We ran rev-vdW-DF2 on MoH2Cp2 adsorbed on Mo(110) precovered with 11.4 NH per nm² (1.75 nm² surface supercell) (remark: this method missed its lab check on clean surfaces; it may split as it lands) and found that its energy of adsorption (negative = exothermic) is -0.79 eV.
When the adsorbed product of the step O-H* + SiMe3Cl → O-SiMe3* + HCl on hydroxylated α-Al2O3(0001) slab carrying 15.3 bridging OH groups per square nanometer of surface (adsorbate coverage of 0.73 per nm²) is calculated with r2SCAN on r2SCAN+rVV10 geometries (remark: the product may have lower forms), the ΔVL on adsorption with respect to the adsorbate-free substrate is 0.28 eV.
We ran r2SCAN ΔSCF on r2SCAN+rVV10 geometries on a C atom (in CO; bonded to O, and to Ir of the surface) of reacted CoCp(CO)2 (split into C6H5CoO (on Ir) and CO (on Ir)) on Ir(111)-(2×2)-O (θ = 1/4, fcc sites) (adsorbate coverage of 0.98 per nm²) (remark: not checked against measurements; other products may be lower) and found that its C 1s BE shift with respect to C bonded to O and Co in CoCp(CO)2 vapor, with the adsorbate-free surface's WF added is -0.93 eV, its initial-state part of the C 1s shift (relative to C bonded to O and Co in gaseous CoCp(CO)2, after adding the adsorbate-free surface's work function) is 1.72 eV and its final-state (screening) part of the C 1s shift (relative to C bonded to O and Co in gaseous CoCp(CO)2, after adding the adsorbate-free surface's work function) is -2.65 eV.
We ran r2SCAN+rVV10//rev-vdW-DF2 on the sublimation 1/2 Zn2(C9H18NS2)4(s) → ZnC18H36N2S4(g) (C9H18NS2 has SMILES CCCCN(CCCC)C(=S)[S-]) (molecular crystal, space group P21/c, 4 formula units per primitive cell, an ordered model of a disordered crystal) (remark: the same calculation in rev-vdW-DF2 missed its lab check on differences between like compounds) and found that its static energy of sublimation ΔE_sub, phonons and molecular vibrations excluded is 192.3 kJ/mol and its ΔH_sub(298 K) estimated as ΔE_static − 2RT is 187.3 kJ/mol.
When the unimolecular decomposition of the isolated SnH2(PH3) cation to SnH2 + PH3⁺ is calculated with ωB97M-V//ωB97X-D3(BJ) (remark: not checked against measurements), the ΔE_diss(0 K) is 2.93 eV.
We ran r2SCAN+rVV10 on a Cl atom (bonded to Ta; one of 5 alike) of intact adsorbed TaCl5 on Si(100)-(2×1), with one OH and one H on each dimer, and every OH on the same side of the row (coverage 0.85 per nm²) and found that its r(Cl-Ta) is 2.35 Å and its z coordinate relative to the highest non-hydrogen atom of the slab without adsorbate is 0.5 Å.
We ran r2SCAN+rVV10//rev-vdW-DF2 on Ru(CH3C(CH2)CHC(CH2)CH2)(EtCp) adsorbed on Ru(10-15) (remark: the same calculation in rev-vdW-DF2 missed its lab check) and found that its formation energy relative to Ru(s), CH4(g) and H2(g) is 10.44 eV.
We ran CCSD(T)//ωB97X-D3(BJ) on Br atom loss from gaseous CrBr4 to form CrBr3 (remark: not checked against measurements; some of this molecule's thresholds have a large triples correction) and found that its BDE at 0 K is 2.04 eV.
When the reaction Ru(EtCp)* + H2 → RuH(EtCp)* + H* (with that H on an atom that held the fragment) on amorphous Si3N4 with 4.3 NH2 and 4.3 NH per nm², carrying the product of N-H* + Ru(EtCp)(dmpd) → N-Ru(EtCp)* + Hdmpd (supercell area 1.16 nm², p_gas = 10 Pa) is calculated with transition-state theory on optB88-vdW//r2SCAN+rVV10 (remark: not checked against measurements; a higher saddle may lie on the way; an unconfirmed saddle; from a constrained structure, not a true saddle; includes a rearrangement of the surface; its edge-sharing tetrahedra may be unusually reactive; one patch of a glass that a learned potential made; the precursor's own reaction is doubtful; the reference surface relaxed to a lower form; the slab has a lower form), the activation energy of the reaction from the adsorbed state, from the local Arrhenius slope at 250 °C is 0.98 eV, the decadic logarithm of the rate coefficient in s⁻¹ for reaction out of the adsorbed state at 250 °C is 3.5 and the log10 of the site-normalized forward reaction rate in s⁻¹ at 250 °C, treating the reaction as irreversible is -5.6.
When the gas-phase ion-pair dissociation e⁻ + Si(SiCl3)Cl → Si(SiCl3)⁺ (rearranged) + Cl⁻ + e⁻ is calculated with B2GP-PLYP-D3(BJ)//ωB97X-D3(BJ) (remark: not checked against measurements), the Eth (thermochemical, 0 K) is 8.00 eV.
When a ferroelectric Pca2_1 HfO2(001) film sandwiched between N-terminated VN(111) electrodes under short-circuit conditions (8 cation layers thick, rock-salt VN strained to match the film, abrupt interfaces, single domain, polarization referenced to cubic fluorite, layers numbered from the interface the polarization points away from) is calculated with r2SCAN+rVV10 (remark: not checked against measurements; an electrode reconstructed), the out-of-plane polar displacement of cations relative to anions in cation layer 2 is 0.36 Å, the out-of-plane polar displacement of cations relative to anions in cation layer 3 is 0.38 Å, the out-of-plane polar displacement of cations relative to anions in cation layer 4 is 0.37 Å, the out-of-plane polar displacement of cations relative to anions in cation layer 5 is 0.38 Å, the out-of-plane polar displacement of cations relative to anions in cation layer 6 is 0.39 Å and the out-of-plane polar displacement of cations relative to anions in cation layer 7 is 0.40 Å.
When the reaction O-Hf(NEtMe)2(OH)* + H2O → O-Hf(NEtMe)(OH)2* + HNEtMe (co-reactant's ligand exchange; following O-H* + Hf(NEtMe)4 → O-Hf(NEtMe)3* + HNEtMe and then O-Hf(NEtMe)3* + H2O → O-Hf(NEtMe)2(OH)* + HNEtMe; the grafted Hf is bonded to one O and one OH of the surface) on α-cristobalite SiO2(101) with 4.9 Q3 silanols (single Si-OH) per nm² (surface cell area 1.63 nm²) is calculated with transition-state theory on RPBE//r2SCAN+rVV10 (remark: r2SCAN+rVV10 missed its lab check on barriers; a lower path may exist), the log10 of the reaction rate per free site in s⁻¹ from the gas at 1 Torr and 100 °C is -2.6, the log10 of the reaction rate per free site in s⁻¹ from the gas at 1 Torr and 200 °C is -1.8, the log10 of the reaction rate per free site in s⁻¹ from the gas at 1 Torr and 300 °C is -1.2, the log10 of the reaction rate per free site in s⁻¹ from the gas at 1 Torr and 400 °C is -0.8, the log10(k/s⁻¹) from the adsorbed state at 100 °C is 3.3 and the log10(k/s⁻¹) from the adsorbed state at 200 °C is 5.2.
When an O atom (neighbours Zn at 1.98 Å (which has 4 O), In at 2.14 Å (5 O), In at 2.15 Å (5 O), In at 2.22 Å (5 O); 2.43 Å from the defect) at an O vacancy holding one H (charge +1; as H on metal; the missing O was bonded to 4 In; nearest metals In at 2.1 Å, In at 2.1 Å, In at 2.4 Å, In at 2.5 Å and In at 3.6 Å) in amorphous In-Zn oxide (In:Zn = 1:1) is calculated with r²SCAN (remark: such values missed their lab check; a learned potential made the glass), the ¹⁷O NMR quadrupolar coupling parameter C_Q is 1.75 MHz and the electric field gradient asymmetry parameter is 0.74.
When the reaction CHCHCHCHCH* → CHCHCHCCH* + H* on Co/Si-terminated CoSi(100) is calculated with harmonic transition-state theory on optB88-vdW//rev-vdW-DF2 (remark: the same calculation in rev-vdW-DF2 missed its lab check on barriers), the log10 of the forward rate coefficient in s⁻¹ at 200 °C is 4.7, the log10 of the forward rate coefficient in s⁻¹ at 300 °C is 6.1, the log10 of the forward rate coefficient in s⁻¹ at 400 °C is 7.2 and the log10 kb (s⁻¹ per site, unit coverages) at 300 °C is 10.9.
When the surface reaction RhI* → Rh* + I* on the Si-terminated MnP-type RhSi(011) surface (axes b < a < c) is calculated with rev-vdW-DF2 (remark: this method missed its lab check; the top lies below the separated reactants or products), the transition-state energy relative to the adsorbed reactant is 0.54 eV.
When interstitial Ga in zinc-blende GaP (space group F-43m) (charge 0, spin 1/2, about Cs symmetry) is calculated with r2SCAN on HSE06 geometries (remark: this charge is never the stable one; the state is in doubt), the total spin-up minus spin-down population of the Ga atoms is 0.65 electrons and the total spin-up minus spin-down population of the P atoms is 0.35 electrons.
When a C atom (bonded to 3 H and C) of gaseous toluene (isolated molecular species) is calculated with RPBE ΔSCF on r2SCAN+rVV10 geometries, the C 1s binding energy (referenced to the vacuum level, calibrated to one measured line) is 290.60 eV and the carbon 1s core-electron binding energy shift (ΔCEBE) from C bonded to 4 H in gaseous CH4 is -0.24 eV.
When the gas-phase reaction V(NEt2)4 + NH3 → V(NH2)(NEt2)3 + HNEt2 is calculated with transition-state theory on r2SCAN-D4//PBE0-D3(BJ) (remark: not checked against measurements; the barrier from the reactants' complex may be much higher), the log10 of the reaction frequency per molecule (s⁻¹) in 100 Pa of co-reactant at 200 °C is -6.8, the log10 of the reaction frequency per molecule (s⁻¹) in 100 Pa of co-reactant at 300 °C is -5.3 and the log10 of the reaction frequency per molecule (s⁻¹) in 100 Pa of co-reactant at 400 °C is -4.3.
When the gas-phase protolysis Ir(CH2CHCH2)(CO)3 + HCl → IrCl(CO)3 + CH3CHCH2 is calculated with ωB97X-D3(BJ), the bond length r(Ir–C) (reactant 1, reacting bond) is 2.13 Å, the Mayer's bond order for the reacting iridium-carbon bond in the first-listed reactant is 1.79, the Ir partial charge in the first reactant (Hirshfeld scheme) is 0.07 e, the R_H–Cl (reacting bond in reactant 2) is 1.28 Å and the H–Cl Mayer bond order in the second reactant (reacting bond) is 0.99.
We ran HISS on interstitial Ag in 4H-SiC (space group P63mc) (net spin 0 μB at charge +1 and 1 μB at charge 0) (remark: one charge is never the lowest (negative U); this method missed its lab check) and found that its transition level ε(1+/0) measured from the VBM is 2.83 eV and its transition level ε(1+/0) measured down from the CBM is 0.85 eV.
We ran PBEsol on wurtzite GaN with Sc on 41.7% of the cation sites ((0001) film at -3% biaxial strain, one quasi-random Ga28Sc20N48 cell, uniform polarization reversal through the layered hexagonal structure) and found that its spontaneous polarization Ps (half the switched charge along c) is 127.6 μC cm⁻².
When rutile-type TiO2 with 1 substitutional Al on the Ti sublattice and 1 interstitial H per 8-formula-unit cell ((110) film commensurately strained to a SnO2 substrate, minimum-energy configuration among those examined, P1, ideal rutile axes ordered a ≤ b, single domain, 0 K, all strains held constant) is calculated with LDA (remark: the same calculation in r2SCAN+rVV10 missed its lab check; the cell is polar, so this may be a frozen ferroelectric's response; r2SCAN+rVV10 missed a lab check of how strain shifts anatase's soft mode; undoped rutile TiO2 comes out much too soft), the out-of-plane ΔP at 1 MV/cm (softer polarity) is 4.75 μC cm⁻² and the capacitive energy density at 1 MV/cm (E ⊥ film plane, softer bias direction) is 2.34 J/cm³.
We ran r2SCAN+rVV10 on polar orthorhombic (Pca21) HfO2 with Ca on 3.12% of the cation sites and compensating vacancies on 1.56% of the O sites (Hf31CaO63 SQS (one configuration), (001) film strained biaxially by -1%, collective polarization reversal, o-t-o path) and found that its V‡ per cation site is 32.81 Å³ and its calculated energy gap (at the transition state) is 4.57 eV.
We ran ωB97X-D3(BJ) on gaseous SbF3 (name: antimony trifluoride) and found that its Hirshfeld atomic charge of Sb is 0.74 e and its Hirshfeld atomic charge of each F is -0.25 e.